Calculated properties

crystal	symmetry	case	functional	remark	result	experiment
ordered Zn2AsI0.5Br0.5	I-4	-	r²SCAN+D3(BJ)	-	static dielectric constant 13.4	-
LaCeY6Ag4	I4/mmm	-	MACE-MPA-0 (machine-learned potential)	-	bulk modulus 44 GPa	-
Mg6AlGa	P4/mmm	-	OFR2	-	E_form -0.03 eV atom⁻¹	-
CuAu-I Ga0.5Al0.5As	-	at 8 gigapascals	PBEsol	-	wavenumber of the lowest-lying optical phonon at the Brillouin zone centre (negative if imaginary) 62.45 cm-1; mean phonon thermal conductivity κ_ph at a temperature of 300 K 32.98 W/m·K; lattice thermal conductivity κ_⊥ (normal to c) at 300 K 33.05 W/m·K; directionally averaged lattice thermal conductivity at 300 K without isotope scattering 33.36 W/m·K	Ga0.5Al0.5As (alloy, F-43m) at ambient pressure: thermal conductivity 11 W/(m K) (alloy)
ordered Cd0.2Mg0.4Zn0.4S0.2Te0.8	Cm	-	HSE12	-	effective mass of electrons 0.17 m₀	-
RbFeO3	R-3m	-	PBEsol+DMFT	-	largest local d moment surviving at long times in the paramagnet 0.862 μB; max. d-shell μ_inst 2.010 μB; quasiparticle mass renormalisation 1.967	-
AuAlS2	I-42d	-	r²SCAN+D3(BJ)	-	calculated bandgap energy 1.29 eV	-
PdAuPtSn2	P3m1	-	PBEsol	-	mean density of states in a window of roughly ±0.2 eV centred on E_F 0.338 states/eV per atom	-
TaNb2Te6H3	Cm	-	r²SCAN+D3(BJ)+SOC	-	V/N 20.4 Å3/atom	-
Y2SSe2	Immm	same cell size and shape as Sc2SSe2	SCAN	-	calculated min. direct gap 1.289 eV	-
CaLaPdCu	Amm2	-	r2SCAN	-	wavenumber of the lowest-lying optical phonon at the Brillouin zone centre (negative if imaginary) 89.49 cm-1	-
Cu3PtGa4	P4/mmm	-	PBEsol	without LO-TO splitting	highest phonon wavenumber at q = 0 (without LO–TO splitting) 195 cm-1	-